Computed values

Compound, Symmetry, System, Theory, Result
Y2Te3, P-1, -, r2SCAN+rVV10, m_h* at 4° from [1−10] 0.38 m_e; m_h* at 4° from [110] 0.39 m_e; out-of-plane hole effective mass (⊥ ab) 1.2 m_e
GdFe2Ge2, "I4/mmm, No. 139", -, r2SCAN, Gd atomic magnetic moment μ(Gd) 7.07 μ_B; Fe atomic magnetic moment μ(Fe) 2.73 μ_B; Ge atomic magnetic moment μ(Ge) -0.08 μ_B
RhPd2Pt6, C2/m, -, r2SCAN, electronic DOS at the Fermi energy 1.17 per eV per atom
YAgSnTe3, "P2_1/m, No. 11", 119Sn nuclear gamma resonance (NGR) spectrum, r2SCAN+rVV10, Sn Mössbauer shift δ (w.r.t. CaSnO3 or SnO2) 3.78 mm/s; QS(Sn) 0.46 mm/s; principal EFG component V_zz at the Sn site -5.40 ×10²¹ V/m²; asymmetry parameter of the electric field gradient at Sn 0.45
Tm2Fe2Si2C, "C2/m, No. 12", -, r2SCAN, C44 76.7 GPa; C55 92.3 GPa; C66 111 GPa; C15 -16.5 GPa; C25 -2.2 GPa; C35 20.8 GPa
K2ScHBr6, "P-1, No. 2", -, r2SCAN+rVV10 shifted to the HSE06 gap, n_∞ 1.80; electronic part of the relative permittivity (ε_el) 3.24; index of refraction at 589 nm 1.85; birefringence Δn at long wavelengths 0.160; birefringence (λ = 589 nm) 0.181; Abbe number V_d 24
Mg3Zr13, "Amm2, No. 38", -, r2SCAN, heat of formation 0.04 eV per atom
Ca2Fe(BO3)2, "C2/m, No. 12", -, r2SCAN+U, principal EFG component V_zz at the B site 2.68 ×10²¹ V/m²; asymmetry parameter of the electric field gradient at B 0.13; unsigned quadrupole coupling constant (QCC) of B 2.63 MHz; position of the highest-frequency peak in the boron NQR spectrum 1.32 MHz
Ra3Sc2O5F2, "I4/mmm, No. 139", -, r2SCAN, mean atoms-in-molecules (AIM) basin volume for Ra 27.2 Å3; mean atoms-in-molecules (AIM) basin volume for Sc 8.5 Å3; mean atoms-in-molecules (AIM) basin volume for O 14.0 Å3; mean atoms-in-molecules (AIM) basin volume for F 16.0 Å3
YCoSn2, "Immm, No. 71", -, r2SCAN, shortest Co–Sn distance 2.50 Å; shortest Y–Sn distance 3.05 Å; shortest Y–Co distance 3.30 Å
MgPd4In3, I4/mmm, -, r2SCAN, interband contribution to ε_2 at 3 eV 7.1; interband contribution to ε_2 at 5 eV 5.9
C10H12BrNO3, "P2_1, No. 4", -, r2SCAN+rVV10 shifted to the HSE06 gap, "n_b(589 nm) 1.58; refractive index (589 nm, 29° from c) 1.74; n(589 nm) at 36° from the a axis 1.87"
RhCuZnGa, "Pmmm, No. 47", -, r2SCAN, reflectance at 450 nm 41 %; reflectance at 550 nm 36 %; reflectance at 633 nm 55 %; reflectance at 650 nm 58 %
NdZnPO, "R-3m, No. 166", -, r2SCAN shifted to the HSE06 gap, RI at 589 nm (polarization ⊥ c) 3.03; c-axis refractive index at 589 nm 2.99
LiGeBO4, "I-4, No. 82", -, r2SCAN, principal EFG component V_zz at the Li site 0.143 ×10²¹ V/m²; asymmetry parameter of the electric field gradient at Li 0.00; unsigned quadrupole coupling constant (QCC) of Li 0.139 MHz; position of the highest-frequency peak in the lithium NQR spectrum 0.069 MHz; principal EFG component V_zz at the Ge site 2.94 ×10²¹ V/m²; asymmetry parameter of the electric field gradient at Ge 0.00
Y3SnN, "Pm-3m, No. 221", -, r2SCAN, electronic DOS at the Fermi energy 0.54 per eV per atom
reppiaite (Mn5V2O8(OH)4), -, -, r2SCAN+U, principal EFG component V_zz at the V site -1.08 ×10²¹ V/m²; asymmetry parameter of the electric field gradient at V 0.31; unsigned quadrupole coupling constant (QCC) of V 1.36 MHz; position of the highest-frequency peak in the vanadium NQR spectrum 0.289 MHz; principal EFG component V_zz at the H site 4.14 ×10²¹ V/m²; asymmetry parameter of the electric field gradient at H 0.01
YAu2Sn, "P6_3/mmc, No. 194", 119Sn nuclear gamma resonance (NGR) spectrum, r2SCAN, Sn Mössbauer shift δ (w.r.t. CaSnO3 or SnO2) 1.73 mm/s; QS(Sn) 0.39 mm/s; principal EFG component V_zz at the Sn site -4.73 ×10²¹ V/m²; asymmetry parameter of the electric field gradient at Sn 0.00
Mg17Ga12, "I-43m, No. 217", -, r2SCAN, real part of the dielectric constant at a wavelength of 633 nm -35; imaginary permittivity ε″ at 633 nm 30
La2CoAu, R-3m, -, r2SCAN, ρλ along the worst axis 29.0 ×10⁻¹⁶ Ω m²
Ni3Sn4, "C2/m, No. 12", -, r2SCAN, ħω_p 4.84 eV; square root of the mean-square Fermi velocity 6.45 ×10⁵ m/s; ρ_0λ product 14.3 ×10⁻¹⁶ Ω m²; lowest Drude plasma frequency 3.48 eV; maximum Drude plasma frequency 5.74 eV; figure of merit ρλ along the optimal transport axis 10.4 ×10⁻¹⁶ Ω m²
C10H18N4O6, P-1, -, r2SCAN+rVV10 shifted to the HSE06 gap, "refractive index (589 nm, 44° from c) 1.49; refractive index at 589 nm in a direction 54° from the b axis 1.67; refractive index at 589 nm in a direction 45° from the b axis 1.67"
CuAgAu2, I4/mmm, -, r2SCAN, ħω_p 8.40 eV; square root of the mean-square Fermi velocity 12.7 ×10⁵ m/s; ρ_0λ product 9.25 ×10⁻¹⁶ Ω m²; lowest Drude plasma frequency 8.40 eV; maximum Drude plasma frequency 8.42 eV; figure of merit ρλ along the optimal transport axis 9.25 ×10⁻¹⁶ Ω m²
Na2SiAs2, "Ibam, No. 72", -, r2SCAN, C11 38.3 GPa; C12 34.5 GPa; C13 13.4 GPa; C22 50.8 GPa; C23 8.9 GPa; C33 69.1 GPa